Computed values

Rh2VTe2 (Pnma); r2SCAN+rVV10; maximum on-site magnetic moment 1.38 μB; net magnetization 0.00 T; modulus of the electron spin polarization P(EF) 0.00 %; ferromagnetic stabilization energy relative to the lowest competing magnetic order -23 meV per magnetic atom
Ca7CdZr12O32 (Cm); HSE06 hybrid DFT; theoretical band gap 5.38 eV
NbHf2C2 (C2/c); r2SCAN meta-GGA; magnetization M 0.00 μB/atom
Ge2Sb2Se5 (P-3m1); a fit to the RPA's screening (on r2SCAN's bands); screening wavenumber 1.21 Å⁻¹
Co13Au2 (P-1); r2SCAN meta-GGA; ΔE for the lowest-energy site swap of two unlike atoms -0.11 eV
Ag2GaAlTe4 (I-4); HSE06 hybrid DFT; theoretical band gap 1.59 eV
Zn3Sr2O5 (Immm); HSE06 hybrid DFT; theoretical minimum direct energy gap 2.61 eV; theoretical E_gap with SO coupling 2.01 eV
LaKTe4(310) (P4/nbm); r2SCAN meta-GGA; surface energy 0.40 J m⁻²